DFT results

| Compound | System | Functional | Distance between the cobalt solute and its closest ruthenium neighbor [Å] | Bader charge of solute Co [e] | Magnetic moment of the Co solute (Hirshfeld) [μ_B] | Voronoi cell volume of the Co solute [Å^3] |
|---|---|---|---|---|---|---|
| hcp-Ru STGB (11-21)[1-100] with Co solute | most stable site, one solute atom per 0.84 nm² | r²SCAN | 2.49 | 0.24 | 1.76 | 13.4 |